Computed values

compound	symmetry	system	theory	remark	atomic spin population (Voronoi partitioning) [electrons]
diamond cubic elemental silicon	Fd-3m	Ti_Si defect, charge -1, spin 1/2, about D2d symmetry, nucleus: Si with 4 Si at 2.36 Å, 6.66 Å from the atom with the most spin, mean of 8 alike	DD-PBE0 on HSE06 geometries	sensitive to the k-mesh	0.001